We ran r²SCAN on tetragonal VHg$_{5}$Ag$_{2}$ (I4/mmm, no. 139) and found that its density of electronic states g(E) within roughly 0.2 eV on either side of the Fermi level is 0.338 states/eV per atom, its degree of spin polarisation around E$_{F}$ is -3.50 % and its largest on-site spin moment is 3.095 μB.
We ran GGA-PBEsol on orthorhombic Mn$_{2}$SnPb$_{3}$ (Fmm2, no. 42) and found that its density of electronic states g(E) within roughly 0.2 eV on either side of the Fermi level is 0.780 states/eV per atom, its degree of spin polarisation around E$_{F}$ is -21.50 % and its largest on-site spin moment is 3.077 μB.
We ran v2-sregTM on AlB2-type PuB2 (P6/mmm) (+3% uniaxial strain along [0001]) (remark: not the ground state) and found that its density of electronic states g(E) within roughly 0.2 eV on either side of the Fermi level is 1.077 states/eV per atom, its average Fermi velocity is 1.975 10⁵ m/s, its degree of spin polarisation around E$_{F}$ is 63.47 % and its largest on-site spin moment is 3.940 μB.
We ran optB86b-vdW on trigonal TaSiGe (P3$_{1}$12, no. 151) (-0.8% uniaxial strain along [0001]) and found that its density of electronic states g(E) within roughly 0.2 eV on either side of the Fermi level is 0.344 states/eV per atom.
We ran rSCAN on tetragonal FePdMn$_{2}$N (P4/mmm, no. 123) and found that its density of electronic states g(E) within roughly 0.2 eV on either side of the Fermi level is 0.267 states/eV per atom, its degree of spin polarisation around E$_{F}$ is -33.85 % and its largest on-site spin moment is 3.608 μB.
When rock salt cadmium telluride (Fm$\bar{3}$m, no. 225) (+0.75% biaxial strain in the (110) plane) is calculated with DFT-LDA, the density of electronic states g(E) within roughly 0.2 eV on either side of the Fermi level is 0.513 states/eV per atom and the average Fermi velocity is 5.630 10⁵ m/s.
When rhombohedral Al$_{4}$N$_{2}$PAs (R3m, no. 160) is calculated with vdW-DF3-opt2, the density of electronic states g(E) within roughly 0.2 eV on either side of the Fermi level is 0.089 states/eV per atom.
We ran HSE06+D3(BJ) on AlSbSe2Te (P3m1) and found that its density of electronic states g(E) within roughly 0.2 eV on either side of the Fermi level is 0.030 states/eV per atom.
We ran HSE on tetragonal Cs$_{2}$Lu$_{2}$Bi$_{2}$S (I4/mmm, no. 139) (+0.8% uniaxial strain along [100]) and found that its density of electronic states g(E) within roughly 0.2 eV on either side of the Fermi level is 0.198 states/eV per atom.
We ran GGA-PBEsol on tetragonal Mn$_{4}$FePtNi$_{4}$ (P4mm, no. 99) (-0.8% biaxial strain in the (001) plane) and found that its density of electronic states g(E) within roughly 0.2 eV on either side of the Fermi level is 0.892 states/eV per atom, its degree of spin polarisation around E$_{F}$ is -30.09 %, its largest on-site spin moment is 3.437 μB, its strain energy E$_{s}$ is 0.471 meV/atom and its mean in-plane stress σ$_{∥}$ (positive = tensile) is -0.619 GPa.
We ran LAK on tetragonal Ti$_{2}$CrN$_{3}$ (I4/mmm, no. 139) (-2.25% biaxial strain in the (001) plane) and found that its density of electronic states g(E) within roughly 0.2 eV on either side of the Fermi level is 0.429 states/eV per atom, its degree of spin polarisation around E$_{F}$ is -0.25 %, its largest on-site spin moment is 2.543 μB, its strain energy E$_{s}$ is 19.11 meV/atom and its mean in-plane stress σ$_{∥}$ (positive = tensile) is -15.92 GPa.
We ran r²SCAN on tetragonal Ba$_{2}$Ag$_{4}$Sn$_{3}$P (P$\bar{4}$m2, no. 115) (+3% shear strain between [110] and [001]) and found that its density of electronic states g(E) within roughly 0.2 eV on either side of the Fermi level is 0.423 states/eV per atom, its strain energy E$_{s}$ is 1.338 meV/atom and its shear stress is 0.588 GPa.
When orthorhombic Sc$_{5}$Bi$_{4}$Se (Immm, no. 71) is calculated with r²SCAN, the density of electronic states g(E) within roughly 0.2 eV on either side of the Fermi level is 0.295 states/eV per atom.
We ran GGA-PBEsol on tetragonal MgRePd$_{6}$ (I4mm, no. 107) and found that its density of electronic states g(E) within roughly 0.2 eV on either side of the Fermi level is 0.800 states/eV per atom.
We ran MGGAC on tetragonal Fe$_{2}$Cu$_{4}$InGa (P4/mmm, no. 123) (on the lattice of Fe2Rh4InGa) and found that its density of electronic states g(E) within roughly 0.2 eV on either side of the Fermi level is 0.663 states/eV per atom, its degree of spin polarisation around E$_{F}$ is -61.91 % and its largest on-site spin moment is 3.146 μB.
We ran r²SCAN on tetragonal Tl$_{2}$NiH$_{4}$ (I4/mmm, no. 139) and found that its density of electronic states g(E) within roughly 0.2 eV on either side of the Fermi level is 0.225 states/eV per atom.